First-principles data

A Ga atom (bonded to 4 O; 3.43 Å from the defect) at an O vacancy holding one H (charge -1; as H on metal; the missing O was bonded to 1 In and 2 Ga; nearest metals Ga at 1.7 Å, In at 1.8 Å, Ga at 2.3 Å, Ga at 3.2 Å and Ga at 3.3 Å) in amorphous In-Ga-Zn oxide (In:Ga:Zn = 1:4:1) was studied in HSE06 on r2SCAN geometries (remark: such values missed their lab check; a learned potential made the glass; metals trap two of the electrons, and in HSE06 such forms are almost never as stable as charge +1), where its ⁷¹Ga QCC (C_Q) equals 9.1 MHz.
an isolated pair of neutral Nb and Sb atoms (lowest electronic state found, relative to the separate atoms) was studied in scalar-relativistic Hartree-Fock (remark: not checked against measurements), where its interatomic potential energy U(r) at r = 0.8 Å equals 611.6 eV, its interatomic potential energy U(r) at r = 0.9 Å equals 382.4 eV, its interatomic potential energy U(r) at r = 1 Å equals 250.5 eV, its interatomic potential energy U(r) at r = 1.1 Å equals 169.4 eV, its interatomic potential energy U(r) at r = 1.2 Å equals 116.3 eV and its interatomic potential energy U(r) at r = 1.3 Å equals 80.03 eV.
Within PBE0-D3(BJ) on r2SCAN+rVV10 geometries, the reaction Al-O + HF → Al-F + H-O of one molecule with one Al-O bond in vitreous Zr$_{2}$Al$_{2}$O$_{7}$ (at one 1.78 Å bond picked as typical, with the attacked Al bonded to 5 O, and the leaving O to 2 Al and 1 Zr at angles of 95° and 136° to the bond) (remark: a learned potential made the glass; the molecule falls apart with no barrier; the attacked bond doesn't fully break) is found to have a calculated E$_{g}$(Γ) of the product cell of 5.93 eV.
Within DD-PBE0, substitutional F at the O site in a-InGaZnO with In:Ga:Zn = 4:1:1 (at an O site originally bonded to In at 2.12 Å, In at 2.15 Å, In at 2.17 Å, In at 2.20 Å, Fermi level at the conduction band minimum, against ½F2 and ½O2) (remark: a learned potential made the glass; not checked against measurements; one site in one model; includes a lasting rearrangement of the glass) is found to have a defect formation energy, q = -1 of 0.82 eV.
An In atom (bonded to 6 O at 2.09 to 2.35 Å) (the higher in coupling of 2 such) in amorphous-phase In$_{2}$O$_{3}$ (defect-free, quenched sample 1) was studied in r2SCAN meta-GGA (remark: such values missed their lab check, which had only other elements; a learned potential made the glass), where its C_Q(¹¹⁵In) equals 238 MHz and its η$_{Q}$ equals 0.87.
Within transition-state theory on r2SCAN+rVV10, tricarbonyl(trimethylenemethane)ruthenium adsorbed on a full inhibitor layer of 1,2,4-triazole (bound by triazole → C2H2N3* + ½ H2; 5.6 per nm²), less one molecule per cell, on pristine (100) surface of TiN (1.78 nm² cell) (remark: not checked against measurements; with estimated vibrations) is found to have an Arrhenius activation energy of molecular desorption at 250 °C of 0.86 eV, a log10 of the desorption prefactor of the molecularly adsorbed species in s⁻¹ at 250 °C of 17.6, a common logarithm of k$_{des}$ in s⁻¹ for the molecularly adsorbed species leaving intact at 150 °C of 7.3, a common logarithm of k$_{des}$ in s⁻¹ for the molecularly adsorbed species leaving intact at 250 °C of 9.3 and a common logarithm of k$_{des}$ in s⁻¹ for the molecularly adsorbed species leaving intact at 350 °C of 10.6.
the aqueous cleavage of the Hf-O bond of Hf(OH)3-OTi(OH)3 (a cluster model of doped or mixed HfO2) by HF with H3O⁺ (3 further explicit waters, etchant at 1 mol/L, its parts already together, a path on which the metal first binds the new group) was studied in PBE0-D3(BJ)/SMD//B3LYP-D4 (remark: this method missed its lab check; rough, as its top isn't a saddle; the metal has fewer neighbors than in many solids, so may react far more easily than its film; the metal may hold too few waters; ωB97M-V's barriers on metals are below measured ones; forms with a further bridge, which can be much lower, were left out), where its effective activation Gibbs energy at 25 °C (maximum rise above the lowest preceding minimum, reactants included) equals 60.5 kJ mol⁻¹ and its log10(k$_{Eyring}$/s⁻¹) per bond at 25 °C with 1 mol/L pre-associated etchant equals 2.2.
Within LC-ωPBE-D3(BJ)/SMD//B3LYP-D4, the aqueous cleavage of the Si-H bond of Si(OSiH3)(SiH3)(OH)-H (a cluster model of silicon with oxygen) by HF (3 further explicit waters, etchant at 1 mol/L, an alternative to the lowest path found, associative path) (remark: this method missed its lab check) is found to have an effective activation Gibbs energy at 25 °C (maximum rise above the lowest preceding minimum, reactants included) of 74.9 kJ mol⁻¹.
the gas-phase reaction Y(tBu)3 → Y(tBu)2 + tBu was studied in a collision-limit estimate on r2SCAN-D4//PBE0-D3(BJ) (remark: not checked against measurements), where its log10 of an upper bound on the high-pressure rate constant in s⁻¹ at 200 °C equals -2.9, its log10 of an upper bound on the high-pressure rate constant in s⁻¹ at 300 °C equals 1.1 and its log10 of an upper bound on the high-pressure rate constant in s⁻¹ at 400 °C equals 4.0.
ion-pair production in the gas phase (e + GeH$_{3}$(CF$_{3}$) → GeH$_{2}$(CF$_{3}$)⁺ + H⁻ + e) was studied in ωB97M-V//ωB97X-D3(BJ) (remark: not checked against measurements), where its 0 K thermochemical threshold energy equals 11.18 eV.
Within HSE06 on r2SCAN geometries, a Zn atom (bonded to 4 O at 1.96 to 2.07 Å) in amorphous In-Ga-Zn-O (In:Ga:Zn = 5:1:3) (defect-free, quenched sample 3) (remark: such values missed their lab check; a learned potential made the glass) is found to have a C_Q(⁶⁷Zn) of 11.8 MHz.
The etch step (*Si)SiF3 → *SiF + SiF2(g) (SiF2 leaving; once the site has reacted with 2 F2) on Si(110), with one F on each top Si atom (1.25 nm² cell) was studied in rev-vdW-DF2//r2SCAN+rVV10 (remark: r2SCAN+rVV10 missed its lab check on barriers; may include the relief of strain in an etched pit), where its energy barrier for the back reaction from the adsorbed product complex equals 0.69 eV.
The Nb$_{\mathrm{Al}}$ defect in α-alumina (R-3c) (charge +2, no free-carrier scattering, 1e20 defects/cm³, averaged over directions) was studied in PBEsol (partly with r2SCAN force constants) + T-matrix and Boltzmann transport (remark: the same calculation in r2SCAN missed its lab check on dopants that give free carriers; the defect's scattering is probably a little low; may not be converged in the phonon mesh), where its phonon heat conductivity at a temperature of 200 K equals 41.9 W/(m K), its phonon heat conductivity at a temperature of 400 K equals 19.7 W/(m K) and its phonon heat conductivity at a temperature of 600 K equals 13.5 W/(m K).
the gas-phase reaction [GeMe2]2 → 2 GeMe2 was studied in CCSD(T)//PBE0-D3(BJ) (remark: not checked against measurements; a structure keeps a stray imaginary mode), where its enthalpy of dissociation at 298 K equals 161.1 kJ mol⁻¹.
Within DFT-LDA, monoclinic (P21/c) Hf0.5Zr0.5O2 with Ce on 12.5% of the cation sites (clamped to the polar phase's (001) plane at +2% biaxial strain, in its own lowest orientation, one quasi-random Hf14Zr14Ce4O64 cell) (remark: not checked against measurements) is found to have an ε$_{r}$^S (static, mean) of 20.2, a static permittivity normal to the film at fixed strain, with its long axis in the film's plane and its twofold axis in the film's plane of 22.8, a one third of the trace of the optical dielectric tensor of 5.40, a smallest principal static relative permittivity, strain-clamped of 17.6, an intermediate principal low-frequency dielectric constant at constant strain, ionic plus electronic of 20.2 and a largest principal static dielectric constant at fixed strain of 22.8.
Within detailed balance with unit sticking on rev-vdW-DF2, cyclo[CH(CH2CH3)CH2CH2CH2CH2] adsorbed on Ni(111) (remark: this method missed its lab check on binding energies) is found to have a log10(k$_{des}$/s⁻¹) at 200 °C of 8.9, a log10(k$_{des}$/s⁻¹) at 300 °C of 10.3 and a log10(k$_{des}$/s⁻¹) at 400 °C of 11.2.